Computed values

Q: What does N12-SX give for Mg2CdHf3N6 (P31m) (remark: doubtful: it includes the strain energy of another functional's geometry)?
A: The energy relative to the composition-weighted average of MgHfN2 and CdHfN2 in their P3m1 forms is -2.381 meV atom⁻¹.

Q: What does HSE06 give for Zn8CS7 (P63mc, no. 186) (large pair separation)?
A: The computed widest gap in the density of states around E_F is 2.952 eV and the computed HOMO-LUMO energy gap ΔE_HL is 0.000 eV.

Q: What does MACE-MPA-0 (machine-learned potential) give for a neutral As-on-P antisite (AsP) (site 6 of 6) in Nb3TaAsP3 (Cm, no. 8) (32-atom supercell, elemental reference states)?
A: The formation enthalpy is 0.8 eV.

Task: estimate the LDA result for a neutral Ag vacancy (site 2 of 2) in NaAg2SbBr6 (R3) (30-atom cell, from the pure elements) (remark: doubtful: it includes the strain energy of another functional's geometry).
Answer: formation enthalpy 0.5 eV

Task: estimate the vdW-DF-C09 result for TaLaO4 (I41/a, no. 88) (remark: doubtful: it includes the strain energy of another functional's geometry).
Answer: ΔE_f -3.5 eV/atom

Task: estimate the HSE12s result for Ni replacing Pt (NiPt) in ZnAgAuPt (P4mm, no. 99) (1 out of 8).
Answer: electronic DOS in a window of about ±0.4 eV centered on the Fermi energy 0.247 states/eV per atom

Task: estimate the SevenNet-0 (machine-learned potential) result for Rh2Co3Cr2V (C2/m, no. 12).
Answer: average volume per atom 12 Å³ per atom

Q: What does r2SCAN give for FePd2Ni (P4/mmm, no. 123)?
A: The magnetic moment is 1.2 μB/atom.